formula	space group	case	method	remark	result
NiCaH3	Pm-3m, #221	at the r2SCAN equilibrium geometry	r²SCAN + Boltzmann transport with a constant relaxation time	this method missed its lab check on Hall coefficients for a constant mean free path	ordinary RH at 295 K (low-field limit, negative if electron-like) 1.61 ×10⁻¹⁰ m³/C
wurtzite beryllium oxide	P63mc, #186	gallium at the beryllium position (GaBe), defect charge +1, conc. 1E20 cm-3, w/o free-carrier scattering, directional avg.	HSE06 (partly with r²SCAN force constants) + T-matrix and Boltzmann transport	the same calculation in r2SCAN missed its lab check on dopants that give free carriers; the defect's scattering is probably a little low	κL at 200 K 231 W m-1 K-1; κL at 400 K 150 W m-1 K-1; κL at 600 K 107 W m-1 K-1
hydroxylated anatase TiO2(001), with 4.7 terminal OH per nm²	-	reaction O-H* + HfCl4 → O-HfCl3* + HCl (first ligand exchange), 1.28 nm² cell	r²SCAN+rVV10	this method missed its lab check on barriers; a lower path may exist	activation energy from the adsorbed state 0.82 eV; ΔE‡ measured from the infinitely separated reactants -0.71 eV; reverse activation energy from the adsorbed products 0.38 eV; Ea,overall incl. desorption (largest energy increase from any state to a later one) 0.82 eV
H-covered Si(001)-2×1 with rebonded SB steps	-	reaction BCl3(g) + H* → BCl2* + HCl(g) (exchange with a surface group; the two bonds swap partners) at a surface Si atom that is rebonded to a step, 4.73 nm² slab cell	transition-state theory on ωB97M-V//r²SCAN+rVV10	not checked against measurements	log₁₀ of the first-order rate constant for reaction from the adsorbed state, in s⁻¹, at 800 °C 4.6; log₁₀ of the first-order rate constant for reaction from the adsorbed state, in s⁻¹, at 1000 °C 5.9
near-interface Ge dangling bond with two Si and one Ge back-bonds at SiO2 on strain-relaxed Si0.25Ge0.75(001)	-	1.4 Å into the Si0.25Ge0.75 from interface 1, total charge +1, reaction: Ge-H + H on an anion → bare Ge + H2	r2SCAN meta-GGA	one path at one site in one model; the reactants have a lower arrangement; only H's modes are counted; the same calculation in HSE06 missed its lab check	forward-barrier shift from zero-point motion with hydrogen -0.113 eV; ΔE_ZPE‡ (forward, D) -0.080 eV; zero-point shift of the backward barrier, protium -0.021 eV; change in reverse barrier height due to zero-point energy, D case -0.015 eV; ZPE(final state) − ZPE(initial state), H isotope -0.093 eV; ZPE(final state) − ZPE(initial state), D isotope -0.065 eV
zinc oxide	-	V_O, +2 charge state, 1 × 10²⁰ defects per cm³, excluding phonon scattering by free carriers	HSE06 (partly with r²SCAN force constants) + T-matrix and Boltzmann transport	the same calculation in r2SCAN missed its lab check on dopants that give free carriers; the defect's scattering is probably a little low; a lower structure may have been missed; this charge state may not be the stable one	avg. phonon-defect relaxation rate 1/τ_def (f = 1.5 THz) 7.2 ns⁻¹; avg. phonon-defect relaxation rate 1/τ_def (f = 2 THz) 39 ns⁻¹; avg. phonon-defect relaxation rate 1/τ_def (f = 3 THz) 110 ns⁻¹; avg. phonon-defect relaxation rate 1/τ_def (f = 4 THz) 79 ns⁻¹
cubic In2O3 (space group Ia-3) in which Ti replaces 3.12% of the In atoms (9.5×10²⁰ cm⁻³)	-	uncharged dopants in a regular array, each next to 6 oxygen atoms, r2SCAN lattice as before doping, point symmetry 2 at the dopant, SOC ignored	r2SCAN meta-GGA	the same calculation in HSE06 missed its lab check; another form is close in energy, and other methods may prefer it	EF − EV 2.877 eV; increase in the optical absorption threshold energy 1.243 eV; conduction-electron optical mass m_opt 0.406 mₑ; unscreened plasma energy ħω_p 1.80 eV
S–Ir pair (neutral atoms, isolated)	-	lowest potential curve found, separated-atom asymptote set to zero	scalar-relativistic LDA	not checked against measurements; lacks spin-orbit coupling, which matters here	energy relative to the separated atoms at R = 1 Å 120.7 eV; energy relative to the separated atoms at R = 1.1 Å 72.37 eV; energy relative to the separated atoms at R = 1.2 Å 41.92 eV; energy relative to the separated atoms at R = 1.3 Å 22.92 eV; energy relative to the separated atoms at R = 1.4 Å 10.94 eV; energy relative to the separated atoms at R = 1.5 Å 3.412 eV
tetragonal P42/nmc Hf0.5Zr0.5O2 with Te substituting 6.25% of the cations	-	0 GPa, Hf15Zr15Te2O64 quasirandom supercell, single configuration	GGA-PBEsol	the same calculation in r2SCAN+rVV10 missed its lab check	total energy relative to the ferroelectric orthorhombic phase (Pca21) 63.1 meV per formula unit
tetragonal (P42/nmc) HfO2 with Mg on 6.25% of the cation sites and Ta on 12.5% of the cation sites	-	stress-free, one quasi-random Hf26Ta4Mg2O64 cell	GGA-PBEsol	the same calculation in r2SCAN+rVV10 missed its lab check; the tetragonal cell is distorted, and is tetragonal only on average; functionals disagree widely	εr^S (static, mean) 47.4; lowest eigenvalue of the clamped static dielectric tensor 19.9; intermediate principal component of the static permittivity tensor (clamped) 46.1; largest principal static relative permittivity ε^S 76.1
the gas-phase protolysis Ni(CH2CHCH2)Cp + CH3OH → Ni(CH3O)Cp + CH3CHCH2	-	-	ωB97M-V//ωB97X-D3(BJ)	this method missed its lab check on activation energies; spin-contaminated	enthalpy of activation at 298 K (singlet pathway, from separated reactants) 67.8 kJ/mol
threefold-coordinated C atom on a top-layer Si site (three C neighbors, one dangling bond) near the polar 4H-SiC/SiO2 interface in model 4	-	0.9 Å into the 4H-SiC from interface 1, the Si face, (0001), of 4H-SiC against SiO2, total charge 0, reaction: C• + H2S → C-SH + H	RPBE	one path at one site in one model; the released atom ends up bonded, not free; not checked against measurements	activation energy of the forward reaction 1.12 eV; energy of the transition state relative to the final state 2.21 eV; energy of reaction (final minus initial state) -1.09 eV
a-InGaZnO (In:Ga:Zn = 1:1:2)	-	O atom (bonded to 1 In, 1 Ga and 2 Zn; 2.93 Å from the defect) at an O vacancy holding one H (charge +1; as H on metal; the missing O was bonded to 1 Ga and 2 Zn; nearest metals Ga at 1.8 Å, Zn at 2.0 Å, Zn at 2.5 Å, Zn at 3.5 Å and Zn at 3.7 Å)	HSE06 on r²SCAN geometries	such values missed their lab check; a learned potential made the glass	¹⁷O NMR quadrupolar coupling parameter C_Q 2.40 MHz
gas-phase reaction TiCl4 → TiCl3 + Cl	-	-	ωB97M(2)//PBE0-D3(BJ)	-	ΔrH(298 K) 378.0 kJ/mol
hydroxylated monoclinic ZrO2(-111) facet bearing 4.5 bridging OH groups per square nanometer	-	reaction O-H* + MoO2Cl2 → O-MoO2Cl* + HCl at a full inhibitor layer of acetylacetone (enol) (bound by Hacac + OH* → C5H7O2* + H2O; 3.0 per nm²), less one molecule per cell,, 10 Pa gas pressure, 1.33 nm² cell	transition-state theory on optB88-vdW//r²SCAN+rVV10	not checked against measurements; from a constrained structure, not a true saddle; the reference layer relaxed to a lower form; with estimated vibrations	base-10 logarithm of the reactive sticking coefficient, 400 °C 0.0
isomerization of the cyclic adsorbate cyclo[CCCH2CH2CH(O)CCHCH2]* to ring-opened CCHCH2CCCH2CH2CHO* on Ir(211)	-	-	harmonic transition-state theory on RPBE//rev-vdW-DF2	-	200 °C forward rate constant, log10(k/s⁻¹) 4.9; 300 °C forward rate constant, log10(k/s⁻¹) 6.5; 400 °C forward rate constant, log10(k/s⁻¹) 7.6; log10 kr (s⁻¹) for the reverse reaction at 300 °C -1.4